Calculated properties

We ran r2SCAN-D4/SMD//B3LYP-D4 on the transformation of H2O plus In(OH)2(SbH2)(H2O) into In(OH)3(H2O) plus SbH3 under aqueous conditions (in pure water, 1 M undissociated molecules, continuum solvation only) (remark: checked against only a few measurements) and found that its Gibbs energy of reaction at 25 °C is 56.3 kJ/mol. We ran one-shot HSE06 on r2SCAN+rVV10 orbitals and geometries on a freestanding (111)-oriented monoclinic Hf0.5Zr0.5O2 (P21/c) thin film with a thickness of 5 cation layers (Hf/Zr in alternate layers, double-sided adsorption, 1 H2O per side, cell area 49 Å²) (remark: not checked against measurements) and found that its energy relative to the bulk monoclinic (P21/c) phase and free H2O at 0 K is 246.4 meV per cation. We ran RPBE on W (Im-3m, No. 229) (under uniaxial tension along [100], all other stress components relaxed) (remark: not checked against measurements) and found that its engineering tensile strain at the peak stress is 15 %. When Cr_Si in beta-Si3N4 (M_tot = 2 μ_B at q = 0, M_tot = 3 μ_B at q = -1) is calculated with DD-r2SCAN (remark: such barriers missed their lab check, and real ones can be far lower), the Marcus capture barrier (hole capture at charge -1) is 0.95 eV. We ran r²SCAN on polar orthorhombic (Pca21) Hf0.5Zr0.5O2 with V on 12.5% of the cation sites and N on 6.25% of the anion sites (zero stress, single Hf14Zr14V4O60N4 SQS, homogeneous polarization switching via the tetragonal phase) (remark: not checked against measurements; the tetragonal structure is distorted) and found that its switching barrier is 67.8 meV per formula unit, its energy of the reversed state relative to the start, with the dopants left in place is 34.5 meV per formula unit and its spontaneous polarization (half the charge switched along c) is 34.3 μC/cm². We ran CCSD(T)//ωB97X-D3(BJ) on the gas-phase dissociative electron attachment e⁻ + GaCp → Ga⁻ + Cp (remark: not checked against measurements; an atom's spin-orbit lowering may be too small) and found that its thermochemical threshold energy at 0 K is 3.41 eV. When a Zn atom (bonded to 5 O; to 4 O without the defect; 3.89 Å from the defect) at interstitial H (charge -1; as H on metal; nearest metals Ga at 1.6 Å, Zn at 2.4 Å, Ga at 3.3 Å, Zn at 3.4 Å and Zn at 3.5 Å) in low-density non-crystalline InGaZnO4 (mass density 4.75 g/cm³) is calculated with HSE06 on r2SCAN geometries (remark: such values missed their lab check; a learned potential made the glass; usually not the lowest form at this charge), the quadrupole coupling C_Q of ⁶⁷Zn is 25.4 MHz. We ran optB88-vdW//r2SCAN+rVV10 on the reaction HfCl4 → HfCl3* + Cl* at a full inhibitor layer of aniline (bound by aniline → C6H6N* + ½ H2; 4.3 per nm²) on clean NiAl(110) surface (lateral cell area: 0.92 nm²) (remark: not checked against measurements; the inhibitors move aside, over an unknown barrier) and found that its reaction energy (from the separated reactants to the adsorbed products) is 0.21 eV.